Calculated properties

H–P pair (neutral atoms, isolated), μ < 0 if P is δ−, lowest-energy electronic solution found
functional: scalar-relativistic r2SCAN
dipole moment with the atoms 1.2 Å apart: -0.70 D

single Se atom on a freestanding h-BN monolayer with one N vacancy, the relaxed defect's two sides differ, and one is called the upper
functional: r2SCAN+rVV10
remark: r2SCAN+rVV10 missed the one such barrier measured
energy at the permeation saddle point (free-atom limit taken as zero): -1.55 eV
energy relative to an adatom on the pristine sheet (at the transition state for passing through): -1.10 eV

bare Rh(111), intact adsorbed SF4, coverage 1.01 per nm²
functional: r2SCAN on r2SCAN+rVV10 geometries
Φ (with adsorbate): 5.71 eV

GaN, defect pair of a hydrogen interstitial defect and a germanium dopant on a gallium site (H_i–Ge_Ga), μ_tot(q = +2) = 0 μB, μ_tot(q = +1) = 1 μB, q = +2 in a metastable atomic configuration
functional: HSE06
remark: one charge is never the lowest (negative U); the pair isn't bound at some charges; such values missed their lab check
lattice relaxation energy in charge state +2, starting from the relaxed structure of charge state +1: 1.33 eV
Huang–Rhys factor in charge state +2, starting from the geometry of charge state +1: 45
effective phonon frequency ħΩ for charge state +2 in the +2/+1 configuration coordinate diagram: 27 meV
effective phonon frequency ħΩ for charge state +1 in the +2/+1 configuration coordinate diagram: 29 meV
emission FWHM at 0 K for hole capture in charge state +1: 0.40 eV

anatase-type TiO2–SnO2 superlattice with (001) stacking, alternating 3 and 1 cation layers, stress-free, space group P-4m2
functional: r2SCAN+rVV10
remark: not checked against measurements
avg. bond distance for Ti: 1.957 Å
length of the shortest bond to any titanium atom: 1.943 Å
effective coordination number of Ti: 6
maximum deviation of titanium from its ideal crystallographic position: 0.12 Å
avg. bond distance for Sn: 2.024 Å
length of the shortest bond to any tin atom: 1.989 Å

gas-phase dissociation TiCl3(SMe) → TiCl3 + SMe
functional: B2GP-PLYP-D3(BJ)//ωB97X-D3(BJ)
remark: not checked against measurements
BDE at 0 K: 2.95 eV

Ta at the [1-210](10-12) STGB in hcp Ru (tilt axis [1-210], boundary plane (10-12)), A = 0.69 nm² per solute
functional: r²SCAN
remark: only its sign was checked against measurements
free-surface minus interface segregation energy per solute atom (Rice-Wang, negative = embrittling), with the most stable site on either fracture surface: 0.07 eV
solute-induced change in work of separation, with the solute at its most stable site on either fracture surface: 0.02 J/m2

5-layer stack of WSe2 in AbA CaC AbA CaC AcA stacking, stacking sequence read from the bottom up, capital letters denote anions
functional: rev-vdW-DF2 with spin-orbit coupling
remark: not checked against measurements
V_2 − V_1 (mean electrostatic potential at each layer's atoms, layers numbered from the bottom): 59.6 mV
V_3 − V_2 (mean electrostatic potential at each layer's atoms, layers numbered from the bottom): -49.0 mV
V_4 − V_3 (mean electrostatic potential at each layer's atoms, layers numbered from the bottom): 49.4 mV
V_5 − V_4 (mean electrostatic potential at each layer's atoms, layers numbered from the bottom): -8.9 mV